DFT results

WC gives CuGeP2 [I-42d] a volume of 18.5 Å³ per atom.

OFR2 gives HfTaGaC [P3̄m1, #164] (remark: doubtful: it includes the strain energy of another functional's geometry) a formation energy of -0.71 eV per atom.

PET-OMat-S (machine-learned potential) gives TaSiCSn [R3m, #160] (remark: doubtful: the cell is unstable against strain in DFT) an elastic constant C11 of 129.3 GPa, an elastic constant C12 of 105.5 GPa, an elastic constant C13 of 85.56 GPa, an elastic constant C33 of 300.1 GPa and an elastic constant C44 of -67.09 GPa.

HISS gives ordered Hf₀.₅Zr₁.₅ZnIn [I4mm, #107] a calculated band gap of 0.00 eV.

DFT (PBEsol) gives RhCuAg₄ [Pmmm, #47] a density of states within about 0.2 eV of the Fermi level of 0.600 states/eV per atom, a spin polarisation near the Fermi level of -24.19 %, a shear modulus (Hill average) of 41.67 GPa, a Young's modulus (Hill average) of 114.1 GPa, a largest spin moment on one atom of 0.411 μB and a Poisson's ratio (Hill average) of 0.369.

DFT-LDA predicts that Sn₂GeSSe₅ [P3m1, #156] (+3.6% shear strain between [11-20] and [1-100]) (remark: without LO-TO splitting) has a highest zone-center phonon of 312 cm⁻¹.

PET-MAD-S 1.6+D3(BJ) (machine-learned potential) gives Cu₂ZnSiSe₂Te₂ [Fmm2, #42] a volume of 23.4 Å³ per atom.

HSE06 hybrid DFT gives NbTaCo [Imma] a calculated band gap of 0.00 eV.

r2SCAN meta-GGA gives LaYAl2 [Amm2] (on the lattice of LaYGa2) an electron-phonon coupling constant λ of 0.400 and an electrons' mean free path at 300 K of 3.520 nm.

HSE06 hybrid DFT predicts that CdZn2In2O6 [R3m] (+3% biaxial strain in the (11-20) plane, other dimensions held) has a calculated band gap of 1.83 eV.

HSE06 hybrid DFT predicts that Sr2RuZnO6 [I4/m] has a magnetic moment of 0.20 μB per atom.

GFN1-xTB (tight binding) predicts that In3GaAlAs5 [R3m] has a volume of 25.4 Å³ per atom.

r2SCAN meta-GGA gives Ti₂Ni [I4/mmm, #139] (+2.4% biaxial strain in the (001) plane, other dimensions held) a lowest optical phonon at the zone centre (negative if imaginary) of 157.8 cm⁻¹.

LAK predicts that V₃CrB₂ [Fmm2, #42] has a density of states within about 0.4 eV of the Fermi level of 0.599 states/eV per atom.

GAM gives MgSc2GeO6 [P-3m1] (+1.6% biaxial strain in the (0001) plane) an energy relative to the unstrained cell of 4.310 meV/atom and a mean in-plane stress, positive in tension of 3.447 GPa.

PET-OMat-S (machine-learned potential) predicts that cadmium oxide [Fm3̄m, #225] (-2.4% uniaxial strain along [001]) has a lowest optical phonon at the zone centre (negative if imaginary) of 205.2 cm⁻¹.